DFT results

| Compound | Space group | Functional | Magnetization M [μB/atom] |
|---|---|---|---|
| GaAlTe<sub>2</sub> | R3m, rhombohedral | r²SCAN+rVV10 | 0.00 |